{"compound": "La2InGa3Al4", "space_group": "Amm2", "system": "-0.8% uniaxial deformation along [001]", "method": "HSE12s", "density of states within about 0.2 eV of the Fermi energy [states/eV per atom]": 0.454, "E_strain [meV atom⁻¹]": 0.376, "σ (uniaxial, tension positive) [GPa]": -0.639}
{"compound": "LiIn3", "space_group": "I4/mmm", "method": "hybrid DFT (HSE06)", "density of states within about 0.2 eV of the Fermi energy [states/eV per atom]": 0.344, "average band velocity magnitude at E_F [10⁵ m/s]": 12.15}
{"compound": "Mo3B4", "space_group": "Immm", "method": "WC", "density of states within about 0.2 eV of the Fermi energy [states/eV per atom]": 0.436}
{"compound": "SrPtAl3", "space_group": "I4mm", "method": "hybrid DFT (HSE06)", "density of states within about 0.2 eV of the Fermi energy [states/eV per atom]": 0.368, "G_Hill [GPa]": 39.30, "polycrystalline Young's modulus (Hill) [GPa]": 101.1, "C11 [GPa]": 133.0, "C12 [GPa]": 28.41, "C13 [GPa]": 65.29}
{"compound": "Zr5Ir", "space_group": "Cmmm", "system": "in the Nb5Ir lattice", "method": "hybrid DFT (HSE06)", "density of states within about 0.2 eV of the Fermi energy [states/eV per atom]": 0.909}
{"compound": "costibite cobalt sulfoantimonide", "method": "DFT (PBEsol)", "density of states within about 0.2 eV of the Fermi energy [states/eV per atom]": 0.188}
{"compound": "LaPdSi", "space_group": "P-6m2", "method": "vdW-DF-cx", "remark": "doubtful: it relaxed to a cell whose proportions differ from the given one's by over 8%", "density of states within about 0.2 eV of the Fermi energy [states/eV per atom]": 0.752, "average band velocity magnitude at E_F [10⁵ m/s]": 3.662, "G_Hill [GPa]": 23.40, "polycrystalline Young's modulus (Hill) [GPa]": 64.39, "C11 [GPa]": 154.5, "C12 [GPa]": 95.28}
{"compound": "PtIr2Cu3", "space_group": "P-6m2", "system": "(0001) biaxial strain, ε = +1.5%", "method": "DFT (PBEsol)", "density of states within about 0.2 eV of the Fermi energy [states/eV per atom]": 1.182, "E_strain [meV atom⁻¹]": 9.324, "avg. in-plane stress (+ = tension) [GPa]": 6.986}
{"compound": "Mg2YSi2", "space_group": "P4/mmm", "system": "+1.6% (001) biaxial strain, out-of-plane dimension fixed", "method": "DFT (r2SCAN)", "density of states within about 0.2 eV of the Fermi energy [states/eV per atom]": 0.309, "E_strain [meV atom⁻¹]": 5.650, "avg. in-plane stress (+ = tension) [GPa]": 2.674}
{"compound": "TaIrAu", "space_group": "Imm2", "method": "DFT (LDA)", "density of states within about 0.2 eV of the Fermi energy [states/eV per atom]": 0.502, "average band velocity magnitude at E_F [10⁵ m/s]": 4.691}
{"compound": "Z-phase TaCrN", "method": "OFR2", "density of states within about 0.2 eV of the Fermi energy [states/eV per atom]": 0.355}
{"compound": "PdAuO2", "space_group": "P63/mmc", "method": "DFT (PBEsol)", "density of states within about 0.2 eV of the Fermi energy [states/eV per atom]": 0.673}
{"compound": "PtSeTe", "space_group": "P3m1", "method": "PBEsol+SOC", "density of states within about 0.2 eV of the Fermi energy [states/eV per atom]": 0.357}
{"compound": "CaTi2Pt3", "space_group": "P4/mmm", "method": "DFT (LDA)", "density of states within about 0.2 eV of the Fermi energy [states/eV per atom]": 1.031}
{"compound": "CuNi2Al3", "space_group": "P4/mmm", "method": "r2SCAN+rVV10", "density of states within about 0.2 eV of the Fermi energy [states/eV per atom]": 0.309}
{"compound": "CaPd2PSi", "space_group": "I4mm", "system": "on the lattice of CaPd2PAs", "method": "DFT (PBEsol)", "density of states within about 0.2 eV of the Fermi energy [states/eV per atom]": 0.459, "direction-averaged ω_p [eV]": 4.272, "basal-plane Drude plasma energy ħω_p [eV]": 3.786, "intraband plasma energy for polarisation parallel to the c axis [eV]": 5.106, "(ρλ)_avg over directions [10⁻¹⁶ Ω m²]": 14.68, "ab-plane ρ × λ [10⁻¹⁶ Ω m²]": 17.95}
{"compound": "Hf2Nb2CN3", "space_group": "Pmmm", "system": "in the Hf2Zr2CN3 lattice", "method": "DFT (LDA)", "density of states within about 0.2 eV of the Fermi energy [states/eV per atom]": 0.399}
{"compound": "HfCu4Al", "space_group": "F-43m", "method": "HISS+SOC", "density of states within about 0.2 eV of the Fermi energy [states/eV per atom]": 0.361}
{"compound": "Hf3Mn2In", "space_group": "Cmmm", "method": "DFT (PBEsol)", "density of states within about 0.2 eV of the Fermi energy [states/eV per atom]": 0.750, "G_Hill [GPa]": 60.08, "polycrystalline Young's modulus (Hill) [GPa]": 159.1, "Poisson's ratio (Hill)": 0.324, "isotropic aggregate V_P [km s⁻¹]": 4.333, "polycrystalline transverse sound velocity [km s⁻¹]": 2.211}
{"compound": "Mg3Ti4Al", "space_group": "P4/mmm", "system": "in the Mg3Sc4Al lattice", "method": "hybrid DFT (HSE06)", "density of states within about 0.2 eV of the Fermi energy [states/eV per atom]": 0.573, "spin polarization near E_F [%]": 5.06, "highest spin moment of any atom [μ_B]": 1.302}
{"compound": "TiPd6In", "space_group": "P4/mmm", "method": "HISS", "density of states within about 0.2 eV of the Fermi energy [states/eV per atom]": 0.161}
{"compound": "Ta4SiC2Sb", "space_group": "P-6m2", "method": "DFT (PBEsol)", "density of states within about 0.2 eV of the Fermi energy [states/eV per atom]": 0.492, "G_Hill [GPa]": 91.64, "polycrystalline Young's modulus (Hill) [GPa]": 241.0, "C11 [GPa]": 296.9, "C12 [GPa]": 150.2, "C13 [GPa]": 188.4}
{"compound": "LaAgZn2", "space_group": "R3m", "method": "WC", "density of states within about 0.2 eV of the Fermi energy [states/eV per atom]": 0.861, "average band velocity magnitude at E_F [10⁵ m/s]": 3.635}
{"compound": "Hf2Mo2C3N", "space_group": "Pmmm", "method": "DFT (LDA)", "density of states within about 0.2 eV of the Fermi energy [states/eV per atom]": 0.459}
{"compound": "C15 Be2Cu", "method": "DFT (r2SCAN)", "density of states within about 0.2 eV of the Fermi energy [states/eV per atom]": 0.145, "direction-averaged ω_p [eV]": 5.853, "(ρλ)_avg over directions [10⁻¹⁶ Ω m²]": 13.51}
{"compound": "Ni2B (dinickel boride)", "space_group": "C2/m", "method": "hybrid DFT (HSE06)", "density of states within about 0.2 eV of the Fermi energy [states/eV per atom]": 0.297}
{"compound": "InGeTe2", "space_group": "R-3m", "method": "optB86b-vdW", "density of states within about 0.2 eV of the Fermi energy [states/eV per atom]": 0.438, "average band velocity magnitude at E_F [10⁵ m/s]": 7.112}
{"compound": "IrRu7", "space_group": "Fm-3m", "method": "DFT (LDA)", "density of states within about 0.2 eV of the Fermi energy [states/eV per atom]": 0.985}
{"compound": "NbRh", "space_group": "P2/m", "system": "under an applied pressure of 12 GPa", "method": "DFT (r2SCAN)", "density of states within about 0.2 eV of the Fermi energy [states/eV per atom]": 0.909}
{"compound": "TaGe2 (tantalum digermanide)", "space_group": "I4/mmm", "system": "in the MoGe2 lattice", "method": "DFT (r2SCAN)", "density of states within about 0.2 eV of the Fermi energy [states/eV per atom]": 0.243, "average band velocity magnitude at E_F [10⁵ m/s]": 8.725, "direction-averaged ω_p [eV]": 6.055, "basal-plane Drude plasma energy ħω_p [eV]": 6.489, "intraband plasma energy for polarisation parallel to the c axis [eV]": 5.077, "(ρλ)_avg over directions [10⁻¹⁶ Ω m²]": 13.23}
{"compound": "Au2Ag2Al", "space_group": "I4/mmm", "system": "in the Pd2Ag2Al lattice", "method": "DFT (r2SCAN)", "density of states within about 0.2 eV of the Fermi energy [states/eV per atom]": 0.243, "direction-averaged ω_p [eV]": 8.207, "basal-plane Drude plasma energy ħω_p [eV]": 8.415, "intraband plasma energy for polarisation parallel to the c axis [eV]": 7.774, "(ρλ)_avg over directions [10⁻¹⁶ Ω m²]": 9.834, "ab-plane ρ × λ [10⁻¹⁶ Ω m²]": 9.044}
{"compound": "Y4PAsBiSb", "space_group": "P2/m", "method": "SOGGA", "density of states within about 0.2 eV of the Fermi energy [states/eV per atom]": 0.188}